Simulation summary

1. CuTaF₆ (R3̄, no. 148), p-type transport: HSE06 with spin–orbit coupling (remark: The holes are so heavy that they may hop rather than move in bands, which the calculation assumes) thermoelectric power at 300 K and a carrier density of 1e+18 cm⁻³ 865 μV K⁻¹, thermoelectric power at 300 K and a carrier density of 1e+19 cm⁻³ 666 μV K⁻¹, thermoelectric power at 300 K and a carrier density of 1e+20 cm⁻³ 468 μV K⁻¹, thermoelectric power at 300 K and a carrier density of 1e+21 cm⁻³ 269 μV K⁻¹
2. double perovskite Ca₂AlTaO₆, p-type transport: HSE06 with spin–orbit coupling thermoelectric power at 300 K and a carrier density of 1e+18 cm⁻³ 776 μV K⁻¹, thermoelectric power at 300 K and a carrier density of 1e+19 cm⁻³ 577 μV K⁻¹, thermoelectric power at 300 K and a carrier density of 1e+20 cm⁻³ 380 μV K⁻¹, thermoelectric power at 300 K and a carrier density of 1e+21 cm⁻³ 193 μV K⁻¹
3. PZT 50/50 (Cm, no. 8), mobile electrons: r2SCAN with spin–orbit coupling thermoelectric power at 300 K and a carrier density of 1e+18 cm⁻³ -510 μV K⁻¹, thermoelectric power at 300 K and a carrier density of 1e+19 cm⁻³ -317 μV K⁻¹, thermoelectric power at 300 K and a carrier density of 1e+20 cm⁻³ -156 μV K⁻¹, thermoelectric power at 300 K and a carrier density of 1e+21 cm⁻³ -70 μV K⁻¹
4. BaMg5Si3 (Cmcm), electrons: HSE06 with spin–orbit coupling thermoelectric power at 300 K and a carrier density of 1e+18 cm⁻³ -8 μV K⁻¹, thermoelectric power at 300 K and a carrier density of 1e+19 cm⁻³ -183 μV K⁻¹, thermoelectric power at 300 K and a carrier density of 1e+20 cm⁻³ -104 μV K⁻¹, thermoelectric power at 300 K and a carrier density of 1e+21 cm⁻³ -23 μV K⁻¹
5. InGaSb2 (I-42d), electrons: HSE06 with spin–orbit coupling thermoelectric power at 300 K and a carrier density of 1e+18 cm⁻³ -90 μV K⁻¹, thermoelectric power at 300 K and a carrier density of 1e+19 cm⁻³ -49 μV K⁻¹
6. CaSn₂O₃ (Pnma, no. 62), mobile electrons: HSE06 with spin–orbit coupling thermoelectric power at 300 K and a carrier density of 1e+18 cm⁻³ -427 μV K⁻¹, thermoelectric power at 300 K and a carrier density of 1e+19 cm⁻³ -234 μV K⁻¹, thermoelectric power at 300 K and a carrier density of 1e+20 cm⁻³ -77 μV K⁻¹
7. zinc germanate (P4₁22, no. 91), p-type transport: r2SCAN with spin–orbit coupling thermoelectric power at 300 K and a carrier density of 1e+18 cm⁻³ 734 μV K⁻¹, thermoelectric power at 300 K and a carrier density of 1e+19 cm⁻³ 536 μV K⁻¹, thermoelectric power at 300 K and a carrier density of 1e+20 cm⁻³ 338 μV K⁻¹, thermoelectric power at 300 K and a carrier density of 1e+21 cm⁻³ 147 μV K⁻¹
8. Zn4In2O7 (P63/mmc), holes: r2SCAN with spin–orbit coupling (remark: The undoped crystal's own electrons and holes change the coefficient by 10 μV/K or more up to 10¹⁸ per cm³ at 900 K, and the second set's often at heavier doping and lower temperature too. Those values hang on the gap, and on giving electrons and holes the same relaxation time. r2SCAN usually makes a gap too narrow. HSE06 gives these bands a gap of 2.26 eV) thermoelectric power at 300 K and a carrier density of 1e+18 cm⁻³ 683 μV K⁻¹, thermoelectric power at 300 K and a carrier density of 1e+19 cm⁻³ 485 μV K⁻¹, thermoelectric power at 300 K and a carrier density of 1e+20 cm⁻³ 292 μV K⁻¹, thermoelectric power at 300 K and a carrier density of 1e+21 cm⁻³ 124 μV K⁻¹
9. Na₂Zn₂Si₂O₇ (Ama2, no. 40), p-type transport: r2SCAN with spin–orbit coupling thermoelectric power at 300 K and a carrier density of 1e+18 cm⁻³ 746 μV K⁻¹, thermoelectric power at 300 K and a carrier density of 1e+19 cm⁻³ 548 μV K⁻¹, thermoelectric power at 300 K and a carrier density of 1e+20 cm⁻³ 350 μV K⁻¹, thermoelectric power at 300 K and a carrier density of 1e+21 cm⁻³ 161 μV K⁻¹
10. Ca₂YNbO₆ (P2₁/c, no. 14), p-type transport: r2SCAN with spin–orbit coupling thermoelectric power at 300 K and a carrier density of 1e+18 cm⁻³ 765 μV K⁻¹, thermoelectric power at 300 K and a carrier density of 1e+19 cm⁻³ 567 μV K⁻¹, thermoelectric power at 300 K and a carrier density of 1e+20 cm⁻³ 369 μV K⁻¹, thermoelectric power at 300 K and a carrier density of 1e+21 cm⁻³ 176 μV K⁻¹
11. magnesium selenide (R3m, no. 160), mobile electrons: HSE06 with spin–orbit coupling thermoelectric power at 300 K and a carrier density of 1e+18 cm⁻³ -293 μV K⁻¹, thermoelectric power at 300 K and a carrier density of 1e+19 cm⁻³ -120 μV K⁻¹, thermoelectric power at 300 K and a carrier density of 1e+20 cm⁻³ -31 μV K⁻¹
12. Na2AgAs (Cmcm), electrons: HSE06 with spin–orbit coupling thermoelectric power at 300 K and a carrier density of 1e+18 cm⁻³ -434 μV K⁻¹, thermoelectric power at 300 K and a carrier density of 1e+19 cm⁻³ -240 μV K⁻¹, thermoelectric power at 300 K and a carrier density of 1e+20 cm⁻³ -90 μV K⁻¹, thermoelectric power at 300 K and a carrier density of 1e+21 cm⁻³ -30 μV K⁻¹